Simulation summary

r²SCAN+rVV10 run on otherwise clean Si(001)-2×1, band of the bend of SiH bonded to three Si (4 modes per cell) at the reacting site before the step H* + H* → H2(g) (at the two atoms of one dimer (Si-H and Si-H)), 2.4 nm² cell finished: harmonic frequency ω of the band's lowest-frequency mode = 594 cm^-1, highest harmonic normal-mode frequency within the band = 627 cm^-1
r²SCAN+rVV10 run on α-cristobalite SiO2(101) surface with 4.9 single silanol groups per nm², band of the antisymmetric C-H stretch of CH3 bonded to Ga (4 modes per cell) at the reacting site after the step O-H* + GaMe3 → O-GaMe2* + CH4, 1.6 nm² per periodic cell (remark: such values missed their lab check in r2SCAN+rVV10; the product may have lower forms) finished: harmonic frequency ω of the band's lowest-frequency mode = 3107 cm^-1, highest harmonic normal-mode frequency within the band = 3130 cm^-1, ω_harm for an E-field along the surface normal = 3118 cm^-1, harmonic frequency ω as probed by a surface-parallel IR field = 3111 cm^-1